{"compound": "Be–Hf pair (neutral atoms, isolated)", "system": "lowest electronic state found, relative to the separated-atom limit", "method": "scalar-relativistic ωB97M-V", "remark": "not checked against measurements; lacks spin-orbit coupling, which matters here", "E_int at R = 1.3 Å [eV]": 10.13, "E_int at R = 1.4 Å [eV]": 7.058, "E_int at R = 1.5 Å [eV]": 5.073, "E_int at R = 1.6 Å [eV]": 3.727, "E_int at R = 1.8 Å [eV]": 1.881, "E_int at R = 2 Å [eV]": 0.482}
{"compound": "otherwise H-covered Si0.5Ge0.5(001)-2×1", "system": "reaction SiHCl3(g) → SiHCl2* + Cl* (dissociative adsorption) at the two atoms of one dimer (bare Si and bare Si), 2.46 nm² cell", "method": "r²SCAN+rVV10", "remark": "not checked against measurements; one random arrangement of the alloy", "adsorption energy of the reactant before it reacts (negative values mean binding) [eV]": -0.40, "energy of reaction, from isolated reactants to product [eV]": -2.43}
{"compound": "alpha-cristobalite SiO2 (101) surface, single silanol coverage 4.9 /nm²", "system": "reaction O-AlMe(OiPr)* + H2O + H2O → O-Al(OH)(OiPr)* + CH4 + H2O (co-reactant's ligand exchange; following O-H* + AlMe2(OiPr) → O-AlMe(OiPr)* + CH4; the grafted Al is bonded to one O and one OH of the surface), 1.63 nm² slab cell", "method": "rev-vdW-DF2//r²SCAN+rVV10", "remark": "r2SCAN+rVV10 missed its lab check on barriers", "Ea from the adsorbed state [eV]": 1.11, "relative energy of the transition state (zero = separated reactants) [eV]": -0.39, "reverse barrier height with respect to the products in their adsorbed state [eV]": 1.61}
{"compound": "dissociative electron attachment to gas-phase CF3CF=CH2 giving F⁻ + CH2CFCF2", "system": "parent molecule: 2,3,3,3-tetrafluoropropene", "method": "r²SCAN-D4//ωB97X-D3(BJ)", "remark": "not checked against measurements", "0 K thermochemical limit for the reaction [eV]": 1.47}
{"compound": "W2N", "space_group": "I41/amd", "system": "silicon atoms randomly occupying tungsten lattice sites, 12.0 defects per 100 lattice sites, i.e. 18% of the W sublattice", "method": "DFT-PBEsol", "remark": "many defects may have changed form on relaxing; not fully relaxed", "mass per unit volume [g/cm^3]": 15.3, "ΔV/V0 vs. the defect-free crystal with equal site count (uncertainty ≥ 0.5 percentage points) [%]": -0.4}
{"compound": "pseudomorphic Au on V(100)", "method": "r²SCAN+rVV10", "lattice mismatch strain with respect to the film's own fcc (100) (positive for a film in tension) [%]": 2.6}
{"compound": "Si(111) bearing one H per top Si atom, following adsorption of 3.5 H per nm²", "system": "reaction 1/2 H2(g) → H(surface), lateral cell area of 1.15 nm²", "method": "r²SCAN+rVV10", "remark": "this method missed its lab check on metals; a rebuilt layer, which a real surface needn't reach", "mean energy of reaction for building up this coverage from zero [eV]": 0.26, "mean energy of reaction for raising the coverage from 1.7 per nm² to this value [eV]": 0.22}
{"compound": "reaction MoHCp(CO)2* → MoH(CO)2* + (Cp)* on Mo(110)", "method": "harmonic transition-state theory on optB88-vdW//rev-vdW-DF2", "remark": "the same calculation in rev-vdW-DF2 missed its lab check on barriers; a lower path, on which other bonds change too, may exist; DFT didn't follow the whole path", "log10 of the forward rate constant in s⁻¹ at 200 °C": -6.6, "log10 of the forward rate constant in s⁻¹ at 300 °C": -3.1, "log10 of the forward rate constant in s⁻¹ at 400 °C": -0.5, "log10 of the reverse rate coefficient in s⁻¹ per surface site at 300 °C, for unit coverages of the reacting species": -1.2}
{"compound": "InGaZnO4 in the amorphous phase", "system": "O atom (bonded to 2 In and 1 Ga; 3.68 Å from the defect) at interstitial H (charge +1; as a hydroxyl; nearest metals Zn at 2.4 Å, In at 2.7 Å, In at 2.9 Å, Zn at 2.9 Å and In at 2.9 Å)", "method": "DFT-r2SCAN", "remark": "not checked against measurements; a learned potential made the glass; includes a lasting rearrangement of the glass; without the cell's charged background, about 0.2 eV higher per unit of positive charge; with the core hole its sign may differ", "O 1s BE shift (initial state only) vs. mean O BE of the defect-free film [eV]": -0.46, "change in the atom's initial-state O 1s binding energy on introducing the defect [eV]": 0.10}
{"compound": "amorphous InGaZnO_x (In/Ga/Zn molar ratio 10/1/1)", "system": "O atom (bonded to 4 In; 4.00 Å from the defect) at interstitial H (charge -1; as H on metal; nearest metals In at 2.0 Å, In at 2.0 Å, In at 2.5 Å, In at 3.0 Å and Zn at 3.1 Å)", "method": "DFT-r2SCAN", "remark": "such values missed their lab check; a learned potential made the glass; usually not the lowest form at this charge", "C_Q(¹⁷O) [MHz]": 4.02, "asymmetry parameter η of the electric field gradient tensor": 0.33}
{"compound": "CH2NH adsorbate on the Co/Si-terminated CoSi2(110) facet", "method": "detailed balance with unit sticking on r²SCAN+rVV10//rev-vdW-DF2", "remark": "the same calculation in rev-vdW-DF2 missed its lab check on binding energies", "log10 of the desorption rate constant in s⁻¹ at 200 °C": -4.9, "log10 of the desorption rate constant in s⁻¹ at 300 °C": -1.0, "log10 of the desorption rate constant in s⁻¹ at 400 °C": 1.6}
{"compound": "reaction GeCl3(OH)(g) + e⁻ → GeCl3⁺(g) + OH⁻(g) + e⁻", "method": "PBE0-D3(BJ)//ωB97X-D3(BJ)", "remark": "not checked against measurements", "0 K thermochemical limit for the reaction [eV]": 10.92}